Computed values

Formula  Space group  System  Theory  Remark  Result  experiment
NiAl (nickel monoaluminide)  P3m1, No. 156  (11-20) surface plane, 6.8 Å slab  DFT-LDA  -  calculated band gap 0.0 eV  bulk NiAl (CsCl structure, Pm-3m): band gap = 0 eV (metallic, no gap)
infinite-layer CaCuO2  -  neutral interstitial oxygen (O_i), vs. pure elements, 32 atoms/cell  DFT-LDA  doubtful: it includes the strain energy of another functional's geometry  formation energy 0.2 eV  -
ScNbSi  I4/mmm, No. 139  (100) surface plane, 5.7 Å slab  HISS  doubtful: it includes the strain energy of another functional's geometry  surface energy 2.2 J/m²  -
Mg4PdAg2Sn  R-3m  neutral Sn-on-Mg antisite (14-fold site), 32-atom cell, from the pure elements  HSE  doubtful: it includes the strain energy of another functional's geometry  formation energy 0.6 eV  -
Sc3GeTe2  C2/c, No. 15  -  r²SCAN  -  density of states within about 0.4 eV of the Fermi level 0.402 states/eV per atom  -
W4Te3S5  Cm  -  r2SCAN+rVV10  -  formation energy -0.6 eV per atom  -
CaPt2AlGe  P4/nmm, No. 129  -  GGA-PBEsol  -  density of states within about 0.4 eV of the Fermi level 0.522 states/eV per atom  -
Sc2Cu2Zn3  C2/m, No. 12  (100) surface plane, 4.2 Å slab  r²SCAN  -  surface energy 1.4 J/m²  -